First-principles data

According to HSE06, a single H trapped at an O vacancy in amorphous Ga–Zn–O with an Ga:Zn cation ratio of 1:5 (mean over sites) (remark: a learned potential made the glass; not checked against measurements) has a reaction energy per H for filling the vacancy from H2 gas (negative = favorable), charge state 0 when empty and +1 when filled, Fermi level at the CBM of -0.23 eV and a reaction energy per H for filling the vacancy from H2 gas (negative = favorable), charge state +2 when empty and +1 when filled, Fermi level at the CBM of -1.12 eV. According to DD-PBE0, oxygen vacancy occupied by two hydrogen atoms in low-density amorphous InGaZnO4 (4.75 g/cm³) (mean over sites) (remark: a learned potential made the glass; not checked against measurements) has a reaction energy per H for filling the vacancy from H2 gas (negative = favorable), charge state 0 when empty and 0 when filled, Fermi level at the CBM of 0.07 eV and a reaction energy per H for filling the vacancy from H2 gas (negative = favorable), charge state +2 when empty and 0 when filled, Fermi level at the CBM of -0.96 eV. According to r2SCAN, an O vacancy occupied by two H in amorphous In-Ga-Zn oxide with In:Ga:Zn = 1:4:1 (mean over sites) (remark: a learned potential made the glass; not checked against measurements) has a reaction energy per H for filling the vacancy from H2 gas (negative = favorable), charge state 0 when empty and 0 when filled, Fermi level at the CBM of 0.13 eV and a reaction energy per H for filling the vacancy from H2 gas (negative = favorable), charge state +2 when empty and 0 when filled, Fermi level at the CBM of 0.09 eV.